First-principles data

intermetallic MgRhPdSn (space group F-43m)
functional: r2SCAN
D(E<sub>F</sub>) with spin-orbit interaction: 0.55 per eV per atom

intermetallic Ir<sub>4</sub>PdIn<sub>5</sub> (space group P4/mmm)
functional: r2SCAN
D(E<sub>F</sub>) with spin-orbit interaction: 0.30 per eV per atom

Ca2MgAu4Ga3 (space group P-4m2)
functional: r2SCAN
D(E<sub>F</sub>) with spin-orbit interaction: 0.41 per eV per atom

gold tin telluride (Au<sub>2</sub>SnTe<sub>3</sub>) (space group P-3m1)
functional: r2SCAN+rVV10
D(E<sub>F</sub>) with spin-orbit interaction: 0.40 per eV per atom

intermetallic Ba<sub>3</sub>Mg<sub>2</sub>Au<sub>4</sub>In<sub>2</sub> (space group P-3m1)
functional: r2SCAN
D(E<sub>F</sub>) with spin-orbit interaction: 0.58 per eV per atom

S5SbSnSr2 (space group Cmc2_1, orthorhombic)
functional: r2SCAN+rVV10
D(E<sub>F</sub>) with spin-orbit interaction: 0.20 per eV per atom

intermetallic Ag<sub>5</sub>Au<sub>6</sub>Bi (space group Immm)
functional: r2SCAN
D(E<sub>F</sub>) with spin-orbit interaction: 0.29 per eV per atom

tantalum iron nitride (Ta<sub>4</sub>Fe<sub>2</sub>N) (space group Fd-3m)
functional: r2SCAN
D(E<sub>F</sub>) with spin-orbit interaction: 0.46 per eV per atom
cohesive energy including spin-orbit coupling: 6.83 eV atom⁻¹

Y3Pt2Ga9 (space group Immm)
functional: r2SCAN
D(E<sub>F</sub>) with spin-orbit interaction: 0.28 per eV per atom

intermetallic Ir<sub>2</sub>TiIn (space group P4/mmm)
functional: r2SCAN
D(E<sub>F</sub>) with spin-orbit interaction: 0.38 per eV per atom

intermetallic Y<sub>4</sub>Rh<sub>2</sub>Ir (space group R-3m)
functional: r2SCAN
D(E<sub>F</sub>) with spin-orbit interaction: 0.48 per eV per atom
cohesive energy including spin-orbit coupling: 5.52 eV atom⁻¹

CuAu6Al (space group I4/mmm)
functional: r2SCAN
D(E<sub>F</sub>) with spin-orbit interaction: 0.25 per eV per atom

LaYIr (space group C2/m)
functional: r2SCAN
D(E<sub>F</sub>) with spin-orbit interaction: 1.00 per eV per atom
cohesive energy including spin-orbit coupling: 5.45 eV atom⁻¹

Y<sub>3</sub>RhPt<sub>2</sub>Zn<sub>2</sub>Sn (space group Amm2)
functional: r2SCAN
D(E<sub>F</sub>) with spin-orbit interaction: 0.62 per eV per atom

zirconium platinum antimonide (Zr<sub>6</sub>PtSb<sub>2</sub>) (space group P-62m)
functional: r2SCAN
D(E<sub>F</sub>) with spin-orbit interaction: 0.64 per eV per atom

intermetallic Zr<sub>2</sub>CoAu (space group P4/mmm)
functional: r2SCAN
D(E<sub>F</sub>) with spin-orbit interaction: 0.83 per eV per atom

intermetallic CaHgSn (space group P6<sub>3</sub>mc)
functional: r2SCAN
D(E<sub>F</sub>) with spin-orbit interaction: 0.12 per eV per atom

AuSc<sub>4</sub>TeSe<sub>2</sub> (space group P2/m)
functional: r2SCAN
D(E<sub>F</sub>) with spin-orbit interaction: 0.55 per eV per atom

HfGaAl6 (space group Cmmm)
functional: r2SCAN
D(E<sub>F</sub>) with spin-orbit interaction: 0.39 per eV per atom

titanium tantalum germanide (TiTa<sub>2</sub>Ge<sub>2</sub>) (space group P4/mbm)
functional: r2SCAN
D(E<sub>F</sub>) with spin-orbit interaction: 0.25 per eV per atom

potassium iron iridium oxide (K<sub>2</sub>FeIrO<sub>6</sub>) (space group Fm-3m)
functional: r2SCAN+U
D(E<sub>F</sub>) with spin-orbit interaction: 0.39 per eV per atom

intermetallic MgIn<sub>2</sub>Sn (space group P4mm)
functional: r2SCAN
D(E<sub>F</sub>) with spin-orbit interaction: 0.43 per eV per atom

yttrium iridium antimonide (Y<sub>6</sub>IrSb<sub>2</sub>) (space group P-62m)
functional: r2SCAN+rVV10
D(E<sub>F</sub>) with spin-orbit interaction: 0.50 per eV per atom

intermetallic Sr<sub>2</sub>MgCu<sub>3</sub>Sn<sub>4</sub> (space group P-4m2)
functional: r2SCAN
D(E<sub>F</sub>) with spin-orbit interaction: 0.37 per eV per atom